Simulation summary

compound & case & theory & remark & result \\
\hline
wurtzite AlN co-doped with Zn (8.33% of cation sites) and Zr (8.33% of cation sites) & (0001) film, biaxial strain ε = -3%, one Al$_{40}$Zn$_{4}$Zr$_{4}$N$_{48}$ quasirandom cell, lowest-lying unconstrained +P to −P path found, 48 f.u. & DFT-LDA & not checked against measurements & switching barrier 100.2 meV per formula unit \\
wurtzite ZnO co-doped with Na (4.17% of cation sites) and Ga (4.17% of cation sites) & zero pressure, single Zn$_{44}$Na$_{2}$Ga$_{2}$O$_{48}$ SQS realization, uniform (no nucleation or domain walls) switching through the layered hexagonal structure & r2SCAN meta-GGA & not checked against measurements & switching barrier 106.6 meV per formula unit; energy of the reversed state relative to the start, with the dopants left in place 1.8 meV per formula unit; spontaneous polarization (half the charge switched along c) 84.2 μC/cm² \\